DFT results

When Pd3Rh2Ti4 (space group C2/m, No. 12) is calculated with DFT (r2SCAN), the mean Bader basin volume (Ti) is 10.0 Å³, the mean Bader basin volume (Rh) is 19.7 Å³ and the mean Bader basin volume (Pd) is 18.7 Å³.

We ran DFT (r2SCAN) on Cu2Sr3Ge4 (space group C2/m, No. 12) and found that its mean Bader basin volume (Sr) is 19.9 Å³, its mean Bader basin volume (Cu) is 20.7 Å³ and its mean Bader basin volume (Ge) is 28.2 Å³.

We ran r²SCAN+rVV10 on AgYTe2 (space group Amm2, No. 38) and found that its mean Bader basin volume (Ag) is 21.5 Å³, its mean Bader basin volume (Y) is 16.6 Å³ and its mean Bader basin volume (Te) is 36.9 Å³.

When Bi4MgBa2Li3 (space group P-4m2, No. 115) is calculated with r²SCAN+rVV10, the mean Bader basin volume (Li) is 3.9 Å³, the mean Bader basin volume (Ba) is 30.1 Å³, the mean Bader basin volume (Mg) is 8.5 Å³ and the mean Bader basin volume (Bi) is 51.0 Å³.